r2SCAN+D4 gives the (20-1) surface of distorted 1T-niobium(IV) telluride a surface energy of 0.19 J/m². HSE06 gives LaBN2 in P-1 a calculated band gap of 3.25 eV. r2SCAN+rVV10 predicts that TlAs in C2/m has a volume of 27.2 Å³ per atom. HSE06 predicts that BaMg3GeN4 in Cm has a calculated least direct gap of 2.78 eV, a density of 4.61 g/cm³ and an energy above competing phases of 20 meV/atom. the study of adsorption in HSE06+D4 (starting from r2SCAN's structures) gives the (11-3) surface of CaAu2Al3 in C2/m an adsorption energy of O by HSE06+D4 of -2.22 eV. r2SCAN gives the (211) surface of L12 DyAl3 a surface energy of 1.19 J/m². r2SCAN+rVV10 gives ordered ThMg1.5Cd0.5 in P63/mmc a bulk modulus of 55 GPa. r2SCAN+rVV10 predicts that Ba6Bi3O2 in I4/mmm has a formation energy of -1.77 eV per atom. HSE06 gives CaSbS2Br in C2/m a calculated band gap of 2.28 eV. r2SCAN gives tetragonal perovskite barium titanium oxide an energy of a vacancy of O in a face of 5.24 eV. PBEsol gives Ti4TaN4 in I4/m a shear modulus of 160 GPa and a Young's modulus of 402 GPa. derived from HSE06, and from the study of doping limits (r2SCAN, against HSE06's band edges) predicts that Cu2GeTeS2 in Cmc21 has a span between the two doping limits of 1.49 eV. HSE06 predicts that BiRhS in P213 has a complexity factor of the holes in HSE06 of 5.9, a hole mass in HSE06, in the lightest direction of 0.38 mₑ, a hole mass in HSE06, in the heaviest direction of 0.38 mₑ, a least vertical distance from the holes' band to the next, near its edge, in HSE06 of 0.43 eV, an assured complexity factor of the holes in HSE06 of 5.9 and an assured density-of-states mass of the holes in HSE06 of 1.25 mₑ. r2SCAN gives ScMnSi in Pnma a bulk modulus of 91 GPa. r2SCAN predicts that MnCo3 in Fm-3m has a volume of 11.5 Å³ per atom. r2SCAN predicts that the (0001) surface of In15SnO24 in R-3 has a surface energy of 0.92 J/m². r2SCAN gives the (301) surface of Ho2Cu2Zn in P4/mbm a surface energy of 1.16 J/m². r2SCAN predicts that Ti8ON4 in R-3m has a bulk modulus of 206 GPa. the study of a defect (r2SCAN, against HSE06's band edges) predicts that interstitial O in SnTa2O6 in C2/c has a defect's formation energy in mid-gap, under the growth that favours it of 2.10 eV, an interstitial's formation energy in mid-gap, from its element of -0.45 eV and a defect's formation energy in mid-gap on its cheapest site, under the growth that favours it of 2.10 eV. r2SCAN+rVV10 gives interstitial B in Cd3BeSe4 in P-43m a volume that one added B atom takes up of 24.2 Å³ and a change of the cell's net moment with one B atom added of 0.73 μB. r2SCAN predicts that the (001) surface of Na2SnTeO6 in P21/c (remark: may be polar) has a surface energy of 1.53 J/m². r2SCAN predicts that Ce2Mn2Co15 in R-3m has a bulk modulus of 151 GPa. HSE06 gives Zr3GeO8 in I-42m a calculated band gap of 5.77 eV. HSE06 predicts that La24ScTi7O48 in Cm (remark: the magnetic order is undecided) has a largest atomic moment of 0.62 μB and a magnetisation of 0.01 T.